Simulation summary

Formula	Symmetry	System	Functional	Result	experiment
Y166	#191	-	DFT (r2SCAN)	density 7.35 g/cm³; energy above competing phases 4 meV/atom; cohesive energy 3.50 eV/atom; states at Fermi level 0.63 per eV per atom	-
cubic CaGdHg$_2$	Fm$\bar{3}$m, no. 225	-	r2SCAN+rVV10	density 9.72 g/cm³; energy above competing phases -7 meV/atom; cohesive energy 2.60 eV/atom; states at Fermi level 0.57 per eV per atom	-
tetragonal Cs$_2$KMg$_2$F$_7$	I4/mmm, no. 139	-	DFT (r2SCAN)	density 4.22 g/cm³; energy above competing phases 8 meV/atom; cohesive energy 4.41 eV/atom	-
rhombohedral Ti$_5$Ni$_3$	R$\bar{3}$m, no. 166	-	r2SCAN+rVV10	density 6.03 g/cm³; energy above competing phases 31 meV/atom; cohesive energy 5.19 eV/atom; states at Fermi level 1.06 per eV per atom	-
tetragonal MgZn$_3$Se$_4$	I$\bar{4}$2m, no. 121	-	DFT (r2SCAN)	density 4.72 g/cm³; energy above competing phases 11 meV/atom; cohesive energy 3.02 eV/atom	-
LaIrO3	Pnma	-	DFT (r2SCAN)	density 9.89 g/cm³; energy above competing phases 75 meV/atom; cohesive energy 6.15 eV/atom	-
orthorhombic Cs$_2$ZnTe$_2$	Ibam, no. 72	-	r2SCAN+rVV10	density 4.65 g/cm³; energy above competing phases -49 meV/atom; cohesive energy 2.73 eV/atom	-
CaLaCrMoO6	Pc	-	r2SCAN+U	density 5.87 g/cm³; energy above competing phases 19 meV/atom	-
monoclinic CaLaCrTiO$_6$	Pc, no. 7	-	DFT (r2SCAN)	density 5.42 g/cm³; energy above competing phases 1 meV/atom; cohesive energy 6.44 eV/atom	-
orthorhombic SrCaSi	Pnma, no. 62	-	LAK	density 2.85 g/cm³; energy above competing phases -21 meV/atom	-
monoclinic RbNaPbO$_3$	P2$_1$/m, no. 11	-	r2SCAN+rVV10	density 6.14 g/cm³; energy above competing phases 73 meV/atom; cohesive energy 3.65 eV/atom	-
tetragonal MgFePt$_6$	P4/mmm, no. 123	-	DFT (r2SCAN)	density 17.41 g/cm³; energy above competing phases -6 meV/atom; cohesive energy 5.53 eV/atom; states at Fermi level 0.75 per eV per atom	-
defect chalcopyrite mercury thiogallate	-	-	r2SCAN+rVV10	density 4.96 g/cm³; energy above competing phases -26 meV/atom; cohesive energy 3.41 eV/atom	density = 5 g/cm³ (defect chalcopyrite)
trigonal Sr$_4$Ni$_3$O$_9$	P321, no. 150	-	DFT (r2SCAN)	density 5.57 g/cm³; energy above competing phases 2 meV/atom; cohesive energy 5.05 eV/atom	-
orthorhombic La$_3$Co$_2$Ga$_3$	Cmcm, no. 63	-	DFT (r2SCAN)	density 7.08 g/cm³; energy above competing phases 105 meV/atom; cohesive energy 4.13 eV/atom; states at Fermi level 0.61 per eV per atom	-
orthorhombic TaW$_3$	Immm, no. 71	-	DFT (r2SCAN)	density 18.62 g/cm³; energy above competing phases 5 meV/atom; cohesive energy 8.06 eV/atom; states at Fermi level 0.34 per eV per atom	-
orthorhombic YMnB$_4$	Pbam, no. 55	-	DFT (r2SCAN)	density 5.33 g/cm³; energy above competing phases -57 meV/atom; cohesive energy 6.01 eV/atom; states at Fermi level 0.26 per eV per atom	-
orthorhombic Y$_2$Co$_3$Al$_9$	Cmcm, no. 63	-	DFT (r2SCAN)	density 4.57 g/cm³; energy above competing phases -5 meV/atom; cohesive energy 4.44 eV/atom; states at Fermi level 0.41 per eV per atom	-
triclinic V$_4$O$_5$(PO$_4$)$_2$	P1, no. 1	-	r2SCAN+U	density 3.91 g/cm³; energy above competing phases -4 meV/atom	-
orthorhombic CdInSbTe	Pmn2$_1$, no. 31	-	r2SCAN+rVV10	density 5.71 g/cm³; energy above competing phases 15 meV/atom; cohesive energy 2.66 eV/atom	-
trigonal MgCdSeS	P3m1, no. 156	-	r2SCAN+rVV10	density 4.05 g/cm³; energy above competing phases 64 meV/atom; cohesive energy 3.38 eV/atom	-
tetragonal LaCrAsO	P4/nmm, no. 129	-	DFT (r2SCAN)	density 6.19 g/cm³; energy above competing phases -24 meV/atom; cohesive energy 5.31 eV/atom; states at Fermi level 0.51 per eV per atom	-
rhombohedral Pt$_3$PbSnSe$_2$	R$\bar{3}$m, no. 166	spin-restricted	r2SCAN+rVV10	density 12.13 g/cm³; cohesive energy 4.64 eV/atom; states at Fermi level 0.401 per eV per atom	-
cubic CeMnNi$_4$	F$\bar{4}$3m, no. 216	-	DFT (r2SCAN)	density 8.64 g/cm³; energy above competing phases 6 meV/atom; cohesive energy 4.61 eV/atom; states at Fermi level 0.45 per eV per atom	-
rhombohedral CaMgS$_2$	R$\bar{3}$m, no. 166	-	DFT (r2SCAN)	density 2.63 g/cm³; energy above competing phases 28 meV/atom; cohesive energy 4.47 eV/atom	-
rhombohedral NaInS$_2$	R$\bar{3}$m, no. 166	-	DFT (r2SCAN)	density 3.99 g/cm³; energy above competing phases -72 meV/atom; cohesive energy 3.45 eV/atom	-
orthorhombic Sc$_6$Ni$_2$Si	Immm, no. 71	-	DFT-PBEsol	density 4.10 g/cm³; energy above competing phases 34 meV/atom; states at Fermi level 0.82 per eV per atom	-
half-Heusler lithium zinc arsenide	-	-	DFT (r2SCAN)	density 4.75 g/cm³; energy above competing phases -123 meV/atom; cohesive energy 2.60 eV/atom	density = 4.58 g/cm³ (zincblende)
orthorhombic NbPS	Immm, no. 71	-	DFT (r2SCAN)	density 5.28 g/cm³; energy above competing phases 42 meV/atom; cohesive energy 5.22 eV/atom; states at Fermi level 0.46 per eV per atom	density = 5.29 g/cm³ (powder)
ZrAl3-type Pd3In	I4/mmm	-	DFT (r2SCAN)	density 11.26 g/cm³; energy above competing phases -23 meV/atom; cohesive energy 4.17 eV/atom; states at Fermi level 0.19 per eV per atom	-
SrCa(CO3)2	Pmc21	-	r2SCAN+rVV10	density 3.47 g/cm³; energy above competing phases 7 meV/atom; cohesive energy 6.16 eV/atom	-
rhombohedral Li$_2$Si	R$\bar{3}$m, no. 166	-	DFT (r2SCAN)	density 1.38 g/cm³; energy above competing phases 37 meV/atom; cohesive energy 2.84 eV/atom; states at Fermi level 0.17 per eV per atom	Li2Si (C2/m): density = 1.364 g/cm³